{"compound": "orthorhombic beryllium silicon nitride", "space_group": "Pna21", "system": "uniaxial strain ∥ [010]: -2.4%, transverse dimensions constant", "method": "LDA", "calculated bandgap [eV]": 4.75}
{"compound": "V3WC4", "space_group": "P4/mmm", "method": "r²SCAN+rVV10", "remark": "doubtful: it includes the strain energy of another functional's geometry", "ΔHf [eV atom⁻¹]": -0.39}
{"compound": "Au2AsBi", "space_group": "I-42d", "method": "r²SCAN", "V/N [Å³/atom]": 24.9}
{"compound": "Ca2UCdO6", "space_group": "Fm-3m", "method": "HSE", "ΔHf [eV atom⁻¹]": -2.54}